With r²SCAN, we obtain for an additional H atom in a-Ta75Si25 (averaged over the simulated samples) (remark: this method missed its lab check on diffusion barriers; a learned potential made the glass) a zero-point correction to the solution energy at the most stable site (from H2 gas) of 0.07 eV, a zero-point correction to the activation energy of permeation (from H2 gas) of 0.07 eV and a zero-point correction to the activation energy of diffusion of 0.00 eV.